Simulation summary

Within DFT-PBEsol, AgIn3 (Pm-3m) is found to have a formation energy of 0.1 eV per atom. Hf2Zr6C3 (R-3m) was studied in DFT (r2SCAN), where its formation energy equals -0.6 eV per atom. the Dy-Ga compound DyGa2 (P6/mmm) was studied in DFT (r2SCAN), where its formation energy equals -0.8 eV per atom. calcium copper oxide (CaCu2O4) (I41/a) was studied in r2SCAN+U, where its formation energy equals -1.5 eV per atom. titanium tantalum tungsten nitride (TiTa2W2N3) (I4/mmm) was studied in DFT (r2SCAN), where its formation energy equals -1.1 eV per atom. Within DFT (r2SCAN), aluminum boride (Al7B18) (P6/mmm) is found to have a formation energy of 0.0 eV per atom. zirconium nitride (ZrN) (P-3m1) was studied in r2SCAN+rVV10, where its formation energy equals -2.0 eV per atom. Experimentally, ZrN (Fm-3m) has a formation enthalpy of -87 kcal/mol, or -1.89 eV/atom (298 K). YBiAl2O6 (Pmc21) was studied in DFT (r2SCAN), where its formation energy equals -2.9 eV per atom. Within r2SCAN+U, lanthanum molybdenum oxide (LaMoO4) (C2/c) is found to have a formation energy of -2.9 eV per atom. Within DFT (r2SCAN), NaScZr4Co4Bi4Te2 (P3m1) is found to have a formation energy of -0.6 eV per atom. AgMgBeAlTe4 (I-4) was studied in hybrid DFT (HSE06), where its formation energy equals -0.6 eV per atom. the Ho-Mn-Cu compound Ho3Mn2Cu7 (R-3m) was studied in revTPSS, where its formation energy equals -0.1 eV per atom.